Compound	System	Theory	Remark	Result
thermal atomic layer deposition of CoSi on Co/Si-terminated CoSi(100) using Co(Me-amd)2 followed by SiH4	doses: 10 Pa for 2 s then 100 Pa for 10 s, with 5 s purges, Me-amd: N,N'-dimethylacetamidinate	a mean-field microkinetic model on r²SCAN+rVV10//rev-vdW-DF2 (worse than guessing on published processes)	this model missed its lab check; growth from the precursor alone may be false; the precursor already loosens a ligand as it lands; the model has no sink for the precursor's carbon, so any that stays limits growth; the precursor may be bound too weakly, as this method favours another spin; the slab's lower magnetic state isn't used; unlimited, CVD-like growth from an endless supply of gas, off the film's composition, with solid C favoured	net Co GPC at 200 °C 12 atoms/nm²; net Si GPC at 200 °C 24 atoms/nm²; net Co GPC at 300 °C 310 atoms/nm²; net Si GPC at 300 °C 620 atoms/nm²; net Co GPC at 400 °C 5100 atoms/nm²; net Si GPC at 400 °C 10000 atoms/nm²
reaction cyclo[C(CH2CH3)CH2CHCHCHCH]* → PhEt* + H* on Ru(0001)	PhEt: ethylbenzene	RPBE//rev-vdW-DF2	-	ETS − EIS, with the adsorbed reactant as initial state 0.39 eV
180° domain wall on (110) in ferroelectric orthorhombic Pca2_1 Hf0.5Zr0.5O2 with Si substituted for Hf at the wall	with the tetragonal pattern reversed and the polar layers in register, cations ordered in planes that alternate along c, charge 0, defect at (0.5, 0.5, 0) of the non-polar parent's cell, one defect per 74 Å² of wall	r²SCAN+rVV10	-	smallest Si bond length, most stable domain-wall configuration 1.68 Å; Bader charge of Si at its most stable site at the domain wall 3.28 e; shortest Si bond length in the preferred domain 1.68 Å; Bader charge of Si in its preferred domain 3.27 e
clean C54-TiSi2(001)	C atom (bonded to 3 H and C, and to Ti of the surface) of intact adsorbed C2H6, at a coverage of 0.64/nm²	r²SCAN on r²SCAN+rVV10 geometries	the thin slab distorts; the surface is metastable, as it has a lower form	net Bader charge of the carbon atom in the ground state 0.04 e; final-state Bader charge of C, including the core-hole charge -1.14 e; extra electrons in the adsorbate's Bader volumes with the core hole relative to the ground state (overestimate of charge transfer) 0.30
single Rh atom on freestanding monolayer h-BN with a tetravacancy (one B and its three nearest neighbours missing)	at its landing site	r²SCAN+rVV10	-	electrons lost by Rh according to Bader charge analysis -0.20 e; Hirshfeld moment on Rh 0.76 μB; net spin moment 1 μB; shortest rhodium–boron distance 2.04 Å
P21/c monoclinic HfO2 with cation-site Gd (6.25%) and anion-site F (3.12%)	fully relaxed, single Hf30Gd2O62F2 SQS	r²SCAN+rVV10	-	mean static dielectric constant at fixed strain 17.1; lowest principal static κ at fixed strain 14.4; intermediate principal static dielectric constant at constant strain 17.8; largest principal static εr at constant strain 19.3
Si-I	interstitial tantalum (Ta_i) diffusion, path: the lowest for long-range travel, charge 0	DFT (r2SCAN)	a change of spin could lower the barrier; it may have changed its form; this method missed its lab check	activation energy for migration in the most favorable orientation, (001) biaxial strain of -2% 2.682 eV
methylated amorphous SiO2 (a model of SiOCH), with 2.8 Si-CH3 and 1.4 OH per nm²	reaction O-H* + RuCp2 → O-Ru(C5H5)* + CpH (RuCp2 = bis(cyclopentadienyl)ruthenium), 1.45 nm² cell, gas at 10 Pa	transition-state theory on rev-vdW-DF2//r²SCAN+rVV10	this method missed its lab check on sticking probabilities; a lower path may exist; one patch of a glass that a learned potential made; the slab may have a lower form	activation energy of the reaction from the adsorbed state, from the local Arrhenius slope at 250 °C 1.88 eV; common logarithm of the forward reaction rate coefficient (per second, from the adsorbed state) at 250 °C -5.9; log10 kr (reverse reaction, kr in s⁻¹) at 250 °C 6.4; log10 of the reactive sticking coefficient at 250 °C -18.3